Relaxed structures from a DFT study of the reaction MgCp2 → Mg(C5H5)* + C5H5* (dissociative adsorption) on bare monoclinic HfO2(-111)

They can include metastable forms, forms that only their symmetry keeps from distorting, and reference structures, such as a clean host or a free molecule. Many lattices were held, and may come from another functional. Learned potentials proposed many of the starting structures, and made any amorphous part.

A slab (10 C, 10 H, 36 Hf, 1 Mg and 72 O atoms), relaxed in r2SCAN+rVV10 with the first 36 atoms held:
129
Lattice="11.8704 0 0 -4.9449 11.0328 0 0 0 27.5" pbc="T T F"
O 7.924 3.174 6
O 2.319 6.852 6
O -3.286 10.529 6
O 10.59 0.416 6.448
O 4.985 4.093 6.448
O -0.62 7.771 6.448
O 4.385 0.5 6.553
O -1.22 4.177 6.553
O 5.045 7.855 6.553
O 8.164 0.628 6.949
Hf 9.442 2.306 6.904
O 2.559 4.306 6.949
Hf 3.837 5.984 6.904
O -3.046 7.983 6.949
Hf -1.768 9.662 6.904
O 1.771 1.988 7.136
O 8.036 5.665 7.136
O 2.431 9.343 7.136
Hf 3.79 2.556 7.16
Hf -1.815 6.234 7.16
Hf 4.451 9.911 7.16
Hf 6.25 0.095 7.445
Hf 0.579 0.316 7.425
Hf 0.645 3.773 7.445
Hf 6.844 3.994 7.425
Hf 6.91 7.45 7.445
Hf 1.239 7.671 7.425
O 5.826 2.098 7.943
O 0.221 5.776 7.943
O 6.486 9.454 7.943
O -0.571 2.208 8.154
O 5.695 5.886 8.154
O 0.09 9.564 8.154
O 8.513 3.06 8.492
O 2.908 6.738 8.492
O -2.697 10.416 8.492
O 3.739 2.906 9.131
O -1.865 6.581 9.127
O 4.401 10.25 9.131
O 6.637 0.183 9.495
O 1.032 3.859 9.498
O 7.294 7.539 9.496
O 0.231 0.265 9.73
O 6.493 3.942 9.729
O 0.888 7.619 9.732
Hf 5.483 2.027 10.028
Hf -0.117 5.705 10.039
Hf 6.146 9.378 10.031
O 4.209 0.434 10.166
O -1.39 4.105 10.186
O 4.872 7.786 10.194
Hf -0.284 2.244 10.268
Hf 5.982 5.923 10.269
Hf 0.374 9.6 10.268
Hf 8.539 3.54 10.495
Hf 2.929 7.205 10.505
Hf -2.671 10.9 10.496
O 9.642 1.673 10.573
O 4.045 5.351 10.583
O -1.562 9.035 10.596
Hf 8.374 0.083 10.734
Hf 2.762 3.766 10.749
Hf -2.835 7.433 10.74
O 1.764 1.847 11.046
O 8.025 5.519 11.039
O 2.424 9.193 11.04
O 7.221 1.921 11.272
O 1.625 5.596 11.276
O -3.986 9.279 11.275
O 4.507 2.876 11.644
O -1.131 6.537 11.627
O 5.176 10.239 11.642
O -0.259 2.715 12.274
O 6.028 6.426 12.271
O 0.431 10.169 12.254
O 8.831 3.572 12.609
O 3.239 7.249 12.636
O -2.382 10.944 12.617
O 8.042 0.01 12.824
O 2.426 3.705 12.844
O -3.166 7.371 12.84
Hf 1.411 1.799 13.335
Hf 7.611 2.011 13.322
Hf 7.686 5.468 13.329
Hf 2.076 9.15 13.292
Hf -3.598 9.376 13.323
Hf 1.998 5.705 13.369
O 0.836 7.513 13.37
O 0.22 0.126 13.63
Hf 4.47 3.241 13.608
O 6.488 3.801 13.597
Hf -1.141 6.909 13.611
Hf 5.125 10.586 13.611
O 0.069 5.166 13.749
O 6.362 8.846 13.849
Hf -0.526 10.851 13.85
O 5.711 1.491 13.884
Hf -1.193 3.492 13.85
Hf 5.092 7.158 13.857
O 9.471 1.608 14.222
O 3.918 5.272 14.209
O -1.739 8.99 14.228
O 3.271 1.698 14.324
O -2.346 5.349 14.319
O 3.926 9.045 14.323
O 0.326 2.619 14.768
O 6.61 6.284 14.769
O 0.972 9.915 14.754
H 2.532 7.205 15.905
C 1.635 6.632 16.128
H 0.089 8.236 16.098
C 0.332 7.195 16.284
H 2.391 4.553 16.484
C 1.569 5.257 16.493
C -0.526 6.162 16.742
C 0.238 4.97 16.875
H -1.587 6.256 16.939
H -0.133 3.993 17.152
Mg 1.077 6.536 18.395
H 1.99 9.187 19.503
H 3.771 7.171 19.598
C 1.791 8.178 19.84
C 2.73 7.114 19.888
C 0.548 7.689 20.319
C 2.066 5.967 20.397
H -0.364 8.261 20.419
H 2.513 4.996 20.565
C 0.718 6.322 20.663
H -0.042 5.67 21.073

A slab (10 C, 10 H, 36 Hf, 1 Mg and 72 O atoms), relaxed in r2SCAN+rVV10 with the first 36 atoms held:
129
Lattice="11.8704 0 0 -4.9449 11.0328 0 0 0 27.5" pbc="T T F"
O 7.924 3.174 6
O 2.319 6.852 6
O -3.286 10.529 6
O 10.59 0.416 6.448
O 4.985 4.093 6.448
O -0.62 7.771 6.448
O 4.385 0.5 6.553
O -1.22 4.177 6.553
O 5.045 7.855 6.553
O 8.164 0.628 6.949
Hf 9.442 2.306 6.904
O 2.559 4.306 6.949
Hf 3.837 5.984 6.904
O -3.046 7.983 6.949
Hf -1.768 9.662 6.904
O 1.771 1.988 7.136
O 8.036 5.665 7.136
O 2.431 9.343 7.136
Hf 3.79 2.556 7.16
Hf -1.815 6.234 7.16
Hf 4.451 9.911 7.16
Hf 6.25 0.095 7.445
Hf 0.579 0.316 7.425
Hf 0.645 3.773 7.445
Hf 6.844 3.994 7.425
Hf 6.91 7.45 7.445
Hf 1.239 7.671 7.425
O 5.826 2.098 7.943
O 0.221 5.776 7.943
O 6.486 9.454 7.943
O -0.571 2.208 8.154
O 5.695 5.886 8.154
O 0.09 9.564 8.154
O 8.513 3.06 8.492
O 2.908 6.738 8.492
O -2.697 10.416 8.492
O 3.741 2.913 9.135
O -1.867 6.588 9.123
O 4.404 10.252 9.13
O 6.636 0.185 9.496
O 1.033 3.853 9.498
O 7.295 7.541 9.498
O 0.232 0.265 9.734
O 6.496 3.944 9.732
O 0.886 7.622 9.727
Hf 5.48 2.032 10.028
Hf -0.114 5.705 10.044
Hf 6.146 9.375 10.032
O 4.205 0.435 10.158
O -1.388 4.101 10.179
O 4.87 7.785 10.196
Hf -0.279 2.249 10.269
Hf 5.985 5.927 10.27
Hf 0.366 9.601 10.262
Hf 8.542 3.543 10.495
Hf 2.925 7.185 10.498
Hf -2.674 10.904 10.493
O 9.643 1.676 10.569
O 4.054 5.351 10.59
O -1.559 9.039 10.607
Hf 8.38 0.099 10.723
Hf -2.83 7.43 10.745
Hf 2.759 3.773 10.762
O 8.027 5.52 11.046
O 2.428 9.192 11.022
O 1.767 1.851 11.05
O 7.22 1.924 11.273
O 1.634 5.595 11.261
O -3.986 9.282 11.283
O -1.157 6.51 11.611
O 5.174 10.239 11.644
O 4.508 2.873 11.653
O -0.267 2.704 12.276
O 6.046 6.445 12.271
O 0.451 10.212 12.25
O 8.835 3.565 12.612
O 3.245 7.269 12.638
O -2.364 10.947 12.609
O 8.039 0.006 12.81
O 2.428 3.72 12.86
O -3.149 7.382 12.86
O 0.807 7.553 13.174
Hf 2.115 9.118 13.182
Hf 1.405 1.816 13.337
Hf 7.613 2.006 13.323
Hf 7.701 5.464 13.329
Hf -3.599 9.383 13.33
Hf 1.996 5.724 13.413
O 0.225 0.133 13.617
Hf 4.479 3.249 13.614
O 6.495 3.796 13.592
Hf -1.123 6.898 13.61
Hf 5.125 10.594 13.614
O 0.066 5.158 13.686
Hf -0.553 10.869 13.817
O 5.726 1.475 13.923
Hf -1.191 3.5 13.859
Hf 5.111 7.15 13.865
O 6.36 8.858 13.874
O 9.469 1.592 14.223
O 3.964 5.275 14.173
O -1.727 9.044 14.235
O 3.282 1.683 14.303
O -2.338 5.34 14.317
O 3.899 9.057 14.328
O 0.33 2.63 14.767
O 6.625 6.28 14.769
O 0.997 9.86 14.769
H 2.462 7.412 15.445
H -0.259 8.071 15.602
C 1.631 6.772 15.763
C 0.245 7.174 15.969
C 1.821 5.577 16.5
Mg 1.377 9.221 16.545
H 2.762 5.051 16.59
C -0.349 6.194 16.782
C 0.603 5.209 17.078
H -1.39 6.186 17.083
H 8.241 0.431 17.273
H 0.425 4.305 17.645
H 5.65 0.871 17.836
C 2.621 10.765 17.75
C 1.255 10.996 18.045
H 3.928 8.991 18.136
C 2.953 9.458 18.2
C 0.74 9.832 18.677
C 1.791 8.885 18.778
H -0.271 9.697 19.038
H 1.714 7.894 19.205

A slab (10 C, 10 H, 36 Hf, 1 Mg and 72 O atoms), relaxed in r2SCAN+rVV10 with the first 36 atoms held:
129
Lattice="11.8704 0 0 -4.9449 11.0328 0 0 0 27.5" pbc="T T F"
O 7.924 3.174 6
O 2.319 6.852 6
O -3.286 10.529 6
O 10.59 0.416 6.448
O 4.985 4.093 6.448
O -0.62 7.771 6.448
O 4.385 0.5 6.553
O -1.22 4.177 6.553
O 5.045 7.855 6.553
O 8.164 0.628 6.949
Hf 9.442 2.306 6.904
O 2.559 4.306 6.949
Hf 3.837 5.984 6.904
O -3.046 7.983 6.949
Hf -1.768 9.662 6.904
O 1.771 1.988 7.136
O 8.036 5.665 7.136
O 2.431 9.343 7.136
Hf 3.79 2.556 7.16
Hf -1.815 6.234 7.16
Hf 4.451 9.911 7.16
Hf 6.25 0.095 7.445
Hf 0.579 0.316 7.425
Hf 0.645 3.773 7.445
Hf 6.844 3.994 7.425
Hf 6.91 7.45 7.445
Hf 1.239 7.671 7.425
O 5.826 2.098 7.943
O 0.221 5.776 7.943
O 6.486 9.454 7.943
O -0.571 2.208 8.154
O 5.695 5.886 8.154
O 0.09 9.564 8.154
O 8.513 3.06 8.492
O 2.908 6.738 8.492
O -2.697 10.416 8.492
O 3.741 2.914 9.133
O -1.867 6.59 9.123
O 4.404 10.253 9.13
O 6.637 0.185 9.495
O 1.034 3.853 9.498
O 7.296 7.541 9.497
O 0.232 0.266 9.732
O 6.496 3.945 9.73
O 0.887 7.623 9.727
Hf 5.48 2.032 10.028
Hf -0.114 5.705 10.044
Hf 6.147 9.375 10.033
O 4.206 0.435 10.157
O -1.388 4.102 10.175
O 4.87 7.786 10.192
Hf -0.279 2.25 10.269
Hf 5.986 5.928 10.27
Hf 0.366 9.602 10.262
Hf 8.543 3.543 10.496
Hf 2.925 7.185 10.497
Hf -2.674 10.904 10.492
O 9.645 1.676 10.569
O 4.055 5.352 10.589
O -1.559 9.039 10.606
Hf 8.381 0.099 10.722
Hf -2.83 7.431 10.745
Hf 2.759 3.773 10.761
O 1.767 1.851 11.05
O 8.028 5.521 11.045
O 2.429 9.193 11.022
O 7.221 1.924 11.271
O 1.634 5.595 11.262
O -3.986 9.283 11.282
O -1.156 6.512 11.612
O 5.173 10.237 11.644
O 4.508 2.872 11.652
O -0.264 2.711 12.274
O 6.048 6.45 12.269
O 0.452 10.213 12.251
O 8.839 3.566 12.609
O 3.247 7.27 12.638
O -2.362 10.947 12.609
O 8.041 0.008 12.81
O 2.429 3.721 12.86
O -3.147 7.385 12.859
O 0.809 7.555 13.175
Hf 2.116 9.118 13.18
Hf 1.407 1.817 13.335
Hf 7.615 2.007 13.323
Hf 7.704 5.466 13.327
Hf -3.598 9.385 13.329
Hf 1.997 5.725 13.414
O 0.223 0.135 13.606
Hf 4.48 3.251 13.612
O 6.497 3.798 13.582
Hf -1.121 6.902 13.611
Hf 5.124 10.594 13.614
O 0.067 5.162 13.688
Hf -0.55 10.869 13.818
O 5.728 1.477 13.925
Hf -1.189 3.503 13.859
Hf 5.112 7.151 13.863
O 6.361 8.861 13.873
O 9.468 1.595 14.227
O 3.97 5.275 14.168
O -1.725 9.045 14.236
O 3.284 1.684 14.301
O -2.337 5.342 14.314
O 3.899 9.056 14.329
O 0.331 2.629 14.765
O 6.628 6.28 14.766
O 1.002 9.863 14.769
H 2.491 7.4 15.473
H -0.225 8.095 15.625
C 1.645 6.769 15.771
C 0.267 7.188 15.982
H 2.736 4.992 16.533
C 1.806 5.54 16.456
Mg 1.446 9.245 16.538
C -0.355 6.185 16.747
C 0.575 5.168 17.005
H -1.4 6.181 17.031
H 8.498 0.349 17.086
H 0.373 4.236 17.515
C 2.849 10.756 17.621
H 5.97 1.004 17.713
C 6.461 0.069 17.949
H 4.038 8.914 18.06
C 3.102 9.453 18.125
C 0.939 10.012 18.654
C 1.922 8.995 18.769
H -0.063 9.974 19.06
H 1.794 8.037 19.255

A slab (10 C, 10 H, 36 Hf, 1 Mg and 72 O atoms), relaxed in r2SCAN+rVV10 with the first 36 atoms held:
129
Lattice="11.8704 0 0 -4.9449 11.0328 0 0 0 27.5" pbc="T T F"
O 7.924 3.174 6
O 2.319 6.852 6
O -3.286 10.529 6
O 10.59 0.416 6.448
O 4.985 4.093 6.448
O -0.62 7.771 6.448
O 4.385 0.5 6.553
O -1.22 4.177 6.553
O 5.045 7.855 6.553
O 8.164 0.628 6.949
Hf 9.442 2.306 6.904
O 2.559 4.306 6.949
Hf 3.837 5.984 6.904
O -3.046 7.983 6.949
Hf -1.768 9.662 6.904
O 1.771 1.988 7.136
O 8.036 5.665 7.136
O 2.431 9.343 7.136
Hf 3.79 2.556 7.16
Hf -1.815 6.234 7.16
Hf 4.451 9.911 7.16
Hf 6.25 0.095 7.445
Hf 0.579 0.316 7.425
Hf 0.645 3.773 7.445
Hf 6.844 3.994 7.425
Hf 6.91 7.45 7.445
Hf 1.239 7.671 7.425
O 5.826 2.098 7.943
O 0.221 5.776 7.943
O 6.486 9.454 7.943
O -0.571 2.208 8.154
O 5.695 5.886 8.154
O 0.09 9.564 8.154
O 8.513 3.06 8.492
O 2.908 6.738 8.492
O -2.697 10.416 8.492
O 3.74 2.916 9.134
O -1.871 6.584 9.126
O 4.406 10.245 9.13
O 6.632 0.185 9.494
O 1.034 3.85 9.501
O 7.296 7.541 9.499
O 0.233 0.259 9.738
O 6.497 3.947 9.727
O 0.882 7.62 9.723
Hf 5.476 2.033 10.025
Hf 6.148 9.37 10.036
Hf -0.116 5.709 10.056
O 4.204 0.435 10.164
O -1.385 4.1 10.185
O 4.873 7.781 10.204
Hf 0.358 9.599 10.25
Hf -0.274 2.247 10.267
Hf 5.989 5.926 10.269
Hf 8.546 3.543 10.489
Hf 2.927 7.173 10.494
Hf -2.676 10.896 10.497
O 9.644 1.674 10.557
O 4.059 5.349 10.589
O -1.567 9.04 10.591
Hf 8.382 0.102 10.712
Hf 2.756 3.775 10.768
Hf -2.824 7.428 10.757
O 1.777 1.846 11.048
O 8.028 5.52 11.049
O 2.421 9.188 10.997
O 7.221 1.927 11.261
O 1.644 5.6 11.256
O -3.994 9.272 11.299
O 4.51 2.873 11.65
O -1.155 6.528 11.623
O 5.168 10.234 11.649
O -0.265 2.675 12.269
O 6.045 6.422 12.281
O 0.422 10.176 12.254
O 8.842 3.563 12.6
O -2.379 10.929 12.62
O 3.262 7.292 12.663
O 8.036 0.003 12.791
O 2.427 3.708 12.868
O -3.153 7.378 12.879
Hf 2.081 9.097 13.125
O 0.807 7.541 13.184
Hf 1.415 1.797 13.327
Hf 7.613 2.005 13.306
Hf 7.722 5.444 13.316
Hf -3.611 9.373 13.346
Hf 1.996 5.718 13.447
O 0.211 0.116 13.621
Hf 4.483 3.232 13.612
O 6.5 3.788 13.581
O 0.058 5.135 13.614
Hf 5.12 10.61 13.616
Hf -1.116 6.893 13.656
Hf -1.177 3.496 13.849
O 5.732 1.468 13.913
Hf 5.128 7.097 13.882
O 6.296 8.853 13.878
Hf -0.539 10.842 13.851
O 9.469 1.59 14.197
O 3.988 5.252 14.166
O -1.725 9.043 14.245
O 3.292 1.659 14.303
O -2.337 5.321 14.31
O 3.78 9.143 14.455
O 0.327 2.591 14.753
O 6.648 6.258 14.772
O 1.088 9.909 14.761
H 2.54 7.113 15.721
C 1.631 6.505 15.771
H 0.045 8.105 15.833
C 0.304 7.059 15.963
Mg 2.619 9.841 15.975
C 1.613 5.197 16.336
H 2.459 4.523 16.394
C -0.468 6.08 16.597
H 10.186 0.352 16.695
C 0.323 4.927 16.789
H -1.513 6.179 16.87
H 7.868 1.662 17.038
C 4.342 10.969 17.139
H -0.01 3.983 17.2
C 8.064 0.637 17.324
H 4.963 8.913 17.742
C 4.2 9.681 17.709
C 2.224 10.812 18.013
C 2.889 9.576 18.243
H 6.163 0.025 18.326
H 2.476 8.718 18.757

A slab (10 C, 10 H, 36 Hf, 1 Mg and 72 O atoms), relaxed in r2SCAN+rVV10 with the first 36 atoms held:
129
Lattice="11.8704 0 0 -4.9449 11.0328 0 0 0 27.5" pbc="T T F"
O 7.925 3.174 6
O 2.319 6.852 6
O -3.286 10.529 6
O 10.59 0.415 6.448
O 4.985 4.093 6.448
O -0.62 7.771 6.448
O 4.385 0.5 6.553
O -1.22 4.177 6.553
O 5.045 7.855 6.553
O 8.164 0.628 6.949
Hf 9.442 2.306 6.904
O 2.559 4.306 6.949
Hf 3.837 5.984 6.904
O -3.046 7.983 6.949
Hf -1.768 9.662 6.904
O 1.771 1.988 7.136
O 8.036 5.665 7.136
O 2.431 9.343 7.136
Hf 3.791 2.556 7.16
Hf -1.815 6.234 7.16
Hf 4.451 9.911 7.16
Hf 6.25 0.095 7.445
Hf 0.579 0.316 7.425
Hf 0.645 3.773 7.445
Hf 6.844 3.994 7.425
Hf 6.91 7.45 7.445
Hf 1.239 7.671 7.425
O 5.826 2.099 7.943
O 0.221 5.776 7.943
O 6.486 9.454 7.943
O -0.571 2.208 8.154
O 5.695 5.886 8.154
O 0.089 9.564 8.154
O 8.513 3.061 8.492
O 2.908 6.738 8.492
O -2.697 10.416 8.492
O 3.735 2.903 9.131
O -1.874 6.566 9.128
O 4.396 10.231 9.131
O 6.632 0.177 9.497
O 1.03 3.852 9.501
O 7.291 7.539 9.497
O 0.23 0.255 9.733
O 6.497 3.944 9.725
O 0.885 7.617 9.72
Hf 5.478 2.03 10.025
Hf -0.111 5.706 10.048
Hf 6.142 9.372 10.036
O 4.213 0.429 10.198
O -1.38 4.103 10.222
O 4.878 7.776 10.226
Hf -0.275 2.237 10.266
Hf 5.987 5.92 10.277
Hf 0.36 9.592 10.255
O 9.637 1.67 10.543
Hf 8.541 3.537 10.492
Hf 2.93 7.175 10.497
Hf -2.676 10.89 10.498
O 4.051 5.349 10.576
O -1.58 9.035 10.558
Hf 8.379 0.094 10.722
Hf -2.838 7.431 10.746
Hf 2.754 3.77 10.766
O 1.779 1.837 11.043
O 8.03 5.516 11.044
O 2.415 9.174 11.026
O 7.222 1.926 11.267
O 1.643 5.61 11.265
O -4 9.267 11.297
O 4.513 2.895 11.627
O -1.12 6.59 11.614
O 5.171 10.245 11.646
O -0.272 2.612 12.271
O 6.03 6.369 12.302
O 0.384 10.054 12.275
O 8.814 3.571 12.609
O -2.398 10.906 12.623
O 3.251 7.289 12.686
O 3.074 11.02 12.793
O 2.409 3.675 12.856
O -3.173 7.349 12.856
Hf 2.081 9.089 13.189
Hf 1.406 1.777 13.347
Hf 7.609 1.984 13.325
Hf 7.704 5.426 13.339
Hf -3.627 9.351 13.348
O 0.845 7.487 13.446
O 0.034 5.111 13.544
Hf 2.007 5.692 13.453
Hf 4.477 3.19 13.593
Hf -1.131 6.881 13.61
Hf 5.107 10.601 13.62
O 0.218 0.094 13.696
O 6.506 3.751 13.661
O 5.69 1.42 13.775
Hf -1.189 3.477 13.819
O 6.276 8.82 13.836
Hf 5.108 7.074 13.902
Hf -0.553 10.807 13.856
O 9.523 1.588 14.12
O 4.01 5.195 14.091
O -1.746 8.982 14.238
O 3.275 1.639 14.322
O -2.325 5.33 14.338
O 3.777 9.203 14.505
O 0.341 2.651 14.763
O 6.635 6.249 14.794
O 1.052 9.927 14.766
H 1.691 4.626 15.694
C 1.64 5.705 15.882
H 7.589 2.084 15.961
H -0.58 5.961 16.148
Mg 2.512 9.843 16.078
C 0.423 6.368 16.265
H 3.752 6.164 16.435
C 2.713 6.476 16.406
H 9.887 0.793 16.545
C 7.694 1.212 16.603
C 8.907 0.557 16.941
C 0.753 7.521 16.964
C 2.172 7.601 17.047
C 6.665 0.696 17.425
H 5.627 1.003 17.415
H 0.05 8.24 17.369
H 2.738 8.244 17.714
C 3.675 10.665 17.972
C 2.289 10.753 18.269
H 4.397 10.028 18.469
H 1.761 10.176 19.018

A slab (10 C, 10 H, 36 Hf, 1 Mg and 72 O atoms), relaxed in r2SCAN+rVV10 with the first 36 atoms held:
129
Lattice="11.8704 0 0 -4.9449 11.0328 0 0 0 27.5" pbc="T T F"
O 7.925 3.174 6
O 2.319 6.852 6
O -3.286 10.529 6
O 10.59 0.415 6.448
O 4.985 4.093 6.448
O -0.62 7.771 6.448
O 4.385 0.5 6.553
O -1.22 4.177 6.553
O 5.045 7.855 6.553
O 8.164 0.628 6.949
Hf 9.442 2.306 6.904
O 2.559 4.306 6.949
Hf 3.837 5.984 6.904
O -3.046 7.983 6.949
Hf -1.768 9.662 6.904
O 1.771 1.988 7.136
O 8.036 5.665 7.136
O 2.431 9.343 7.136
Hf 3.791 2.556 7.16
Hf -1.815 6.234 7.16
Hf 4.451 9.911 7.16
Hf 6.25 0.095 7.445
Hf 0.579 0.316 7.425
Hf 0.645 3.773 7.445
Hf 6.844 3.994 7.425
Hf 6.91 7.45 7.445
Hf 1.239 7.671 7.425
O 5.826 2.099 7.943
O 0.221 5.776 7.943
O 6.486 9.454 7.943
O -0.571 2.208 8.154
O 5.695 5.886 8.154
O 0.089 9.564 8.154
O 8.513 3.061 8.492
O 2.908 6.738 8.492
O -2.697 10.416 8.492
O 3.735 2.902 9.132
O -1.874 6.565 9.128
O 4.396 10.231 9.132
O 6.632 0.177 9.497
O 1.03 3.852 9.502
O 7.291 7.539 9.497
O 0.23 0.255 9.734
O 6.497 3.943 9.726
O 0.885 7.617 9.72
Hf 5.478 2.03 10.026
Hf -0.112 5.706 10.05
Hf 6.142 9.371 10.036
O 4.213 0.429 10.199
O -1.38 4.102 10.224
O 4.879 7.776 10.228
Hf -0.274 2.237 10.265
Hf 5.987 5.919 10.276
Hf 0.359 9.591 10.254
O 9.637 1.67 10.543
Hf 8.54 3.536 10.492
Hf 2.931 7.174 10.496
Hf -2.676 10.889 10.498
O 4.052 5.348 10.574
O -1.581 9.036 10.558
Hf 8.378 0.094 10.723
Hf -2.837 7.43 10.747
Hf 2.755 3.77 10.766
O 1.781 1.836 11.043
O 8.03 5.515 11.045
O 2.415 9.173 11.025
O 7.222 1.925 11.268
O 1.644 5.609 11.265
O -4 9.266 11.298
O 4.514 2.896 11.629
O -1.12 6.592 11.614
O 5.171 10.245 11.646
O -0.27 2.609 12.27
O 6.029 6.363 12.302
O 0.383 10.053 12.272
O 8.811 3.571 12.61
O -2.398 10.906 12.624
O 3.25 7.286 12.683
O 3.072 11.018 12.794
O 2.41 3.676 12.857
O -3.173 7.348 12.858
Hf 2.08 9.086 13.184
Hf 1.406 1.777 13.346
Hf 7.609 1.982 13.328
Hf 7.704 5.424 13.339
Hf -3.627 9.351 13.348
O 0.844 7.487 13.442
O 0.032 5.108 13.531
Hf 2.005 5.692 13.453
Hf 4.476 3.191 13.595
Hf -1.131 6.88 13.615
Hf 5.108 10.599 13.619
O 0.219 0.093 13.699
O 6.506 3.749 13.667
O 5.687 1.42 13.771
Hf -1.189 3.476 13.815
O 6.277 8.819 13.835
Hf 5.109 7.074 13.899
Hf -0.554 10.807 13.853
O 9.532 1.586 14.107
O 4.003 5.2 14.103
O -1.747 8.983 14.239
O 3.275 1.641 14.323
O -2.326 5.327 14.339
O 3.777 9.194 14.502
O 0.341 2.653 14.762
O 6.634 6.249 14.794
O 1.051 9.927 14.761
H 1.653 4.63 15.691
H 7.641 2.109 15.923
C 1.597 5.709 15.878
H -0.628 5.96 16.12
Mg 2.512 9.835 16.064
C 0.373 6.372 16.24
C 2.659 6.481 16.418
H 9.914 0.778 16.507
H 3.699 6.172 16.456
C 7.726 1.228 16.554
C 8.928 0.556 16.898
C 0.691 7.525 16.945
C 2.108 7.607 17.048
H -0.018 8.243 17.341
C 6.688 0.732 17.375
H 5.654 1.054 17.361
H 2.662 8.251 17.725
C 3.68 10.671 17.929
C 2.294 10.781 18.223
H 4.391 10.026 18.43
H 1.755 10.217 18.974

A slab (10 C, 10 H, 36 Hf, 1 Mg and 72 O atoms), relaxed in r2SCAN+rVV10 with the first 36 atoms held:
129
Lattice="11.8704 0 0 -4.9449 11.0328 0 0 0 27.5" pbc="T T F"
O 7.925 3.174 6
O 2.319 6.852 6
O -3.286 10.529 6
O 10.59 0.415 6.448
O 4.985 4.093 6.448
O -0.62 7.771 6.448
O 4.385 0.5 6.553
O -1.22 4.177 6.553
O 5.045 7.855 6.553
O 8.164 0.628 6.949
Hf 9.442 2.306 6.904
O 2.559 4.306 6.949
Hf 3.837 5.984 6.904
O -3.046 7.983 6.949
Hf -1.768 9.662 6.904
O 1.771 1.988 7.136
O 8.036 5.665 7.136
O 2.431 9.343 7.136
Hf 3.791 2.556 7.16
Hf -1.815 6.234 7.16
Hf 4.451 9.911 7.16
Hf 6.25 0.095 7.445
Hf 0.579 0.316 7.425
Hf 0.645 3.773 7.445
Hf 6.844 3.994 7.425
Hf 6.91 7.45 7.445
Hf 1.239 7.671 7.425
O 5.826 2.099 7.943
O 0.221 5.776 7.943
O 6.486 9.454 7.943
O -0.571 2.208 8.154
O 5.695 5.886 8.154
O 0.089 9.564 8.154
O 8.513 3.061 8.492
O 2.908 6.738 8.492
O -2.697 10.416 8.492
O 3.723 2.873 9.122
O -1.868 6.546 9.135
O 4.387 10.238 9.131
O 6.633 0.16 9.499
O 1.021 3.865 9.498
O 7.291 7.527 9.503
O 0.229 0.262 9.721
O 6.497 3.951 9.722
O 0.899 7.607 9.731
Hf 5.501 2.019 10.033
Hf -0.118 5.694 10.037
Hf 6.14 9.385 10.021
O 4.231 0.421 10.243
O -1.392 4.106 10.248
O 4.883 7.782 10.247
Hf -0.286 2.239 10.267
Hf 5.974 5.92 10.304
Hf 0.378 9.577 10.265
Hf 8.516 3.506 10.502
O 4.02 5.357 10.537
Hf 2.939 7.197 10.505
O -1.582 9.016 10.52
Hf -2.67 10.886 10.487
O 9.642 1.678 10.56
Hf 2.764 3.755 10.723
Hf -2.836 7.431 10.731
Hf 8.354 0.106 10.756
O 1.758 1.83 11.04
O 8.037 5.501 11.056
O 2.443 9.177 11.07
O 7.222 1.936 11.26
O 1.626 5.599 11.31
O -3.987 9.268 11.267
O 4.519 2.958 11.572
O -1.067 6.594 11.638
O 5.187 10.289 11.607
O -0.264 2.687 12.28
O 5.978 6.291 12.335
O 0.342 9.875 12.281
O -2.388 10.892 12.596
O 8.703 3.559 12.682
O 3.263 7.194 12.692
O 8.005 0.033 12.827
O 2.426 3.638 12.82
O -3.186 7.328 12.82
Hf 1.393 1.758 13.344
Hf 7.695 5.431 13.28
Hf 2.064 9.121 13.324
Hf -3.586 9.335 13.314
O 5.604 1.377 13.436
Hf 2.047 5.631 13.37
Hf 7.578 1.985 13.497
Hf 4.424 3.1 13.551
Hf -1.106 6.885 13.606
Hf 5.143 10.621 13.559
O 0.254 0.079 13.672
O 0.933 7.421 13.725
O 0.116 5.125 13.789
O 6.36 8.806 13.765
Hf -0.548 10.781 13.823
Hf -1.189 3.458 13.858
O 6.411 3.776 13.91
Hf 5.055 7.265 13.954
O 9.6 1.564 14.103
O -1.735 8.916 14.214
O 3.936 9.127 14.236
O 3.245 1.609 14.335
O 3.956 5.086 14.283
O -2.307 5.356 14.284
O 1.005 9.998 14.749
O 0.336 2.616 14.774
O 6.655 6.273 14.794
H 7.673 0.616 15.686
Mg 5.73 4.88 15.724
H 3.153 7.539 15.938
C 7.314 1.603 15.978
H 9.186 2.779 16.338
H 5.173 1.125 16.369
C 5.996 1.822 16.446
C 8.109 2.702 16.422
C 4.114 7.243 16.356
H 5.205 9.192 16.479
C 5.103 8.166 16.808
C 5.964 3.039 17.138
C 7.288 3.594 17.113
C 4.285 6.045 17.131
H 3.574 5.225 17.171
H 7.619 4.499 17.608
H 5.128 3.395 17.731
C 5.906 7.533 17.75
C 5.393 6.235 17.971
H 6.784 7.952 18.225
H 5.772 5.523 18.695
